Calculated properties

InAl8 (space group I4/mmm), (001) face, t_film = 6.0 Å
functional: DFT-HSE06
calculated electronic band gap: 0.0 eV

Rb2NbO3F, (100)-cut slab, t ≈ 10 Å, outermost Rb atoms replaced with Cs
functional: DFT-PBEsol
calculated electronic band gap: 0.5 eV

RhCoPt2 (space group R-3m), (11-20) face, t_film = 5.4 Å
functional: HSEsol
calculated electronic band gap: 0.0 eV

Ta2MoN3 (space group Pmc2_1), (110) face, t_film = 8.2 Å
functional: DFT-HSE06
calculated electronic band gap: 0.0 eV

In2SbSe (space group P4/mmm), (110) face, t_film = 11.9 Å
functional: DFT-HSE06
calculated electronic band gap: 0.0 eV

HfPdAu2 (space group Pmmn), (001) face, t_film = 5.0 Å
functional: HISS
calculated electronic band gap: 0.0 eV

BaAg3Sb2 (space group C2/m), (110) surface, 4.4 Å film
functional: HISS
calculated electronic band gap: 0.4 eV

InAl2As2Sb (space group I-4m2), (100) face, t_film = 10.6 Å
functional: DFT-HSE06
calculated electronic band gap: 1.2 eV